Computed values

| compound | case | functional | remark | ¹⁷O quadrupolar coupling constant C_Q [MHz] | quadrupole asymmetry parameter η |
|---|---|---|---|---|---|
| low-density amorphous InGaZnO4 (5.24 g/cm³) | O atom (bonded to 1 In and 2 Zn; 3.42 Å from the defect) at an O vacancy (charge +2; the missing O was bonded to 2 In and 2 Zn; nearest metals Zn at 2.3 Å, In at 2.5 Å, Zn at 3.1 Å, Ga at 3.3 Å and In at 3.3 Å) | DFT (r2SCAN) | such values missed their lab check; a learned potential made the glass | 5.44 | 0.08 |